First-principles data

PtCuAl2 (P-6m2, #187) by SOGGA11 → average DOS within approximately ±0.2 eV of the Fermi level 0.344 states/eV per atom, directionally averaged bare plasma frequency 6.290 eV, in-plane Drude plasma frequency 5.561 eV, unscreened plasma frequency along c 7.540 eV, orientation-averaged ρλ product 11.17 10⁻¹⁶ Ω m², ab-plane ρ × λ 11.79 10⁻¹⁶ Ω m²
YTaAl4 (F-43m, #216) by BEEF-vdW → average DOS within approximately ±0.2 eV of the Fermi level 0.313 states/eV per atom